At the LAK level, the (010) surface of AgBi2S3Cl (space group P21/m) (9.9 Å film) shows an ionization energy of 5.38 eV.
According to HSE06 hybrid DFT, Pb₂Co₂₅ (space group R-3m) (widely separated impurity pair) (remark: doubtful: it includes the strain energy of another functional's geometry) has an interaction energy of the pair (negative for attraction) of -0.772 eV.
At the OFR2 level, SiGe8C (space group Cm) shows a density of states within about 0.4 eV of the Fermi level of 0.082 states/eV per atom.
At the r2SCAN meta-GGA level, the (10-11) surface plane of Al₄Co₃ (space group R-3m) (film 10.2 angstroms in thickness) shows a mean distance to the nearest neighbour of 2.379 Å, a distance between the film's outermost nuclei of 9.181 Å and a shortest distance between two atoms of 2.320 Å.
At the HSEsol level, a sheet of Pd2GeO6 (space group C2/m) (1 layer) shows a computed smallest direct gap of 3.498 eV and a hole mass (harmonic mean over directions) of 5.271 m_e.
At the DFT (PBEsol) level, neutral antisite platinum on the copper sublattice (Pt_Cu) (next to 7 Cu and 5 Pt) in Cu₄NiPt₃ (space group Amm2) (32 atoms/cell) shows a density of states within about 0.4 eV of the Fermi level of 0.998 states/eV per atom, a spin polarisation near the Fermi level of -6.46 %, a net spin moment of the cell of 0.886 μB and a largest spin moment on one atom of 0.220 μB.
According to PET-MAD-S 1.6 (machine-learned potential), AuNb₈ (space group I4/mmm) has a lowest optical phonon at the zone centre (negative if imaginary) of 78.33 cm⁻¹.
At the HSE06 hybrid DFT level, neutral antisite aluminum on the copper sublattice (Al_Cu) in Al₄Cu₂Co (space group R-3m) (28 atoms/cell) shows a net spin moment of the cell of 4.773 μB and a largest spin moment on one atom of 1.565 μB.
According to r2SCAN meta-GGA, the neutral aluminum vacancy (V_Al) in AlLaGeO₅ (space group C2/c) (48 atoms/cell) has a mean outward shift of the defect site's first shell of neighbours of 0.267 Å and a largest shift of a host atom of 0.822 Å.
At the DFT (PBEsol) level, the (110) surface of WMoPd4 (space group P4/mmm) (7.7 Å film) shows a work function of 4.76 eV.
According to ωB97X, Si substituting for Ge in K2Cu2GeS4 (space group P2/c) (1 in 4) has a computed widest gap near the Fermi level of 7.692 eV and a computed gap between filled and empty levels of 7.692 eV. When undoped K2Cu2GeS4 (monoclinic) is measured, the band gap is 2.3 eV (single crystal).
According to DFT (PBEsol), the (001) surface plane of Cu₄Ni₃Hf₂ (space group C2/m) (film 12.0 angstroms in thickness) has a work function of 4.84 eV.
According to r2SCAN meta-GGA, Ga₄AlZn₃ (space group R-3m) has a formation energy of 0.10 eV/atom.
According to rMGGAC, a neutral Br interstitial in Ba2CN2Br2 (space group C2/m) (28-atom cell) has a net spin moment of the cell of 1 μB and a largest spin moment on one atom of 0.153 μB.
According to r2SCAN meta-GGA, the neutral chlorine vacancy (V_Cl) in IrCdRbCl₆ (space group P312) (27 atoms/cell) has a net spin moment of the cell of 1 μB and a largest spin moment on one atom of 0.625 μB.
According to r2SCAN meta-GGA, the (110) surface plane of Rh₄VMg₃ (space group P4/mmm) (film 8.6 angstroms in thickness) has a density of states within about 0.2 eV of the Fermi level of 0.594 states/eV per atom, a spin polarisation near the Fermi level of -0.10 % and a largest spin moment on one atom of 1.426 μB.
According to r2SCAN meta-GGA, the neutral selenium vacancy (V_Se) (next to 1 Mn and 3 Sb) in MnSb₄Se₇ (space group C2/m) (36 atoms/cell) (remark: not the ground state) has a computed widest gap near the Fermi level of 0.603 eV and a computed gap between filled and empty levels of 0.603 eV.
According to r2SCAN+D3(BJ), a gallium dopant on a zinc site (Ga_Zn) in ordered Hg₀.₅Zn₀.₅Se (space group I-42d) (substituted fraction x = 1/8) has a substitution energy of 0.87 eV.
At the r2SCAN+SOC level, the neutral zinc vacancy (V_Zn) in In₂ZnSc (space group Cmcm) (pure-element reservoirs, 32-atom supercell) (remark: doubtful: it includes the strain energy of another functional's geometry) shows a formation energy of 0.64 eV.
According to HSEsol, SnGa₂Y₃Ge (space group Cm) has a volume of 22.7 Å³/atom.
At the r2SCAN meta-GGA level, a rhenium dopant on a niobium site (Re_Nb) in Cu3Au-type Ir₃Nb (substituted fraction x = 1/8) shows a density of states within about 0.4 eV of the Fermi level of 0.432 states/eV per atom.
According to r2SCAN meta-GGA, neutral antisite iridium on the aluminum sublattice (Ir_Al) (site 1 of 2) in Al₂Ir₂Fe₂TiZr (space group P-4m2) (32 atoms/cell) (remark: doubtful) has a mean outward shift of the defect site's first shell of neighbours of 0.033 Å and a largest shift of a host atom of 0.074 Å.
At the HSE06 hybrid DFT level, an osmium dopant on a manganese site (Os_Mn) (8-fold site) in Mn₂VSe₃ (space group Pm) (substituted fraction x = 1/8) shows a computed widest gap near the Fermi level of 0.467 eV, a computed gap between filled and empty levels of 0.467 eV, a net spin moment of the cell of 3 μB and a largest spin moment on one atom of 4.093 μB.
At the HSE06 hybrid DFT level, the (100) surface plane of Zn₂AgMg (space group I-4m2) (film 8.2 angstroms in thickness) shows a work function of 3.89 eV.
At the DFT-LDA level, the (100) surface of Na2PdSe2 (space group Cmc21) (7.4 Å film) (remark: doubtful: it includes the strain energy of another functional's geometry) shows a surface energy of 0.98 J/m2.
At the DFT (PBEsol) level, a neutral Ti vacancy (14-fold site) in Ti4ZnN2 (space group Cmcm) (42-atom cell, from the pure elements) shows a formation energy of 3.58 eV.
According to HSE06 hybrid DFT, a rhodium dopant on a platinum site (Rh_Pt) (next to 12 Pt) in CuPt₇ (space group Fm-3m) (substituted fraction x = 1/28) has a substitution energy of -0.03 eV.
According to DFT (PBEsol), Al₄NP₃ (space group R3m) has a bulk modulus of 98 GPa.
At the DFT (PBEsol) level, CdAl4As4S (space group Cm) shows a hole mass (harmonic mean over directions) of 0.276 m_e and a median energy of the optical transitions of 4.372 eV.
According to HSE06 hybrid DFT, the neutral sulfur vacancy (V_S) (4-fold site) in Co₆SrS₈ (space group R-3) (30 atoms/cell) (remark: doubtful: the average over energy may be far from the value at the Fermi level itself, and can even change the other way) has a density of states within about 0.4 eV of the Fermi level of 0.281 states/eV per atom.
According to r2SCAN meta-GGA, the neutral oxygen interstitial (Oᵢ) in NiBa₄ (space group Fdd2) (30-atom host supercell, Ni-rich regime) has a formation energy of -4.28 eV.
At the r2SCAN meta-GGA level, an arsenic dopant on a nitrogen site (As_N) (next to 4 In and 2 Sc) in In₂Sc₃YN₆ (space group P2/m) (substituted fraction x = 1/12) shows a computed widest gap near the Fermi level of 0.825 eV and a computed gap between filled and empty levels of 0.825 eV.